Calculated properties

* diamond cubic Si (space group Fd-3m), C substitutional adjacent to a Zn substitutional, charge -1, spin 1/2, about Cs symmetry, nucleus: Si with 3 Si at 2.34 to 2.36 Å and 1 Zn at 2.42 Å, 3.78 Å from the atom with the most spin: PBEsol on HSE06 geometries spin density integrated over the atom's Voronoi cell 0.011 electrons